DFT results

Formula  Symmetry  observed  Method  E_f [eV/atom]
WOF4  C2/c  WOF4 (monoclinic, C2/m): formation enthalpy -1445 kJ/mol  r²SCAN+rVV10  -2.78
Ba3W2O9  R-3m, no. 166  -  vdW-DF-cx  -3.08